DFT results

Within PBEsol on HSE06 geometries, interstitial H (charge +1; 4.6 Å into the amorphous HfO2 from the interface; nearest its centre are H at 0.0 Å, O at 1.0 Å and O at 2.1 Å) in a stack of all-amorphous HfO₂-on-SiO₂ stack (remark: atoms' shifts narrowly missed their lab check; one small model of the interface) is found to have an initial-state Hf 4f BE shift due to the defect for the atom with the lower of 2 distinct values 2.8 Å from its center of 0.25 eV, an initial-state Hf 4f BE shift due to the defect for the atom with the higher of 2 distinct values 2.8 Å from its center of 0.41 eV, a defect-induced initial-state O 1s core-level shift for one atom 3.0 Å from the defect center of 0.17 eV, a defect-induced initial-state Hf 4f core-level shift for one atom 3.0 Å from the defect center of 0.19 eV, a defect-induced initial-state Hf 4f core-level shift for one atom 3.1 Å from the defect center of 0.16 eV and a defect-induced initial-state O 1s core-level shift for one atom 3.1 Å from the defect center of 0.14 eV.